First-principles data

| Formula | System | Functional | Remark | Direct multiphonon capture cross-section at 300 K (hole capture at charge -1) [cm²] |
|---|---|---|---|---|
| m-hafnium oxide | Cr atom occupying a Hf lattice site (Cr_Hf), net spin moment: 2 μB for charge 0, 3 μB for charge -1 | DD-r2SCAN + one-dimensional multiphonon theory with HSE06 coupling | the host also self-traps holes; other routes probably dominate; such values missed their lab check badly, and real capture can be far faster | 5.8e-16 |